First-principles data

We ran r2SCAN on Ba2Mg3In4Al in P-4m2, No. 115 and found that its average Bader charge of Ba is 1.18 e, its average Bader charge of Mg is 1.29 e, its average Bader charge of In is -1.58 e and its average Bader charge of Al is 0.06 e.
We ran r2SCAN+rVV10 on Ba5P2O2 in Ima2, No. 46 and found that its average Bader charge of Ba is 1.36 e, its average Bader charge of P is -1.92 e and its average Bader charge of O is -1.47 e.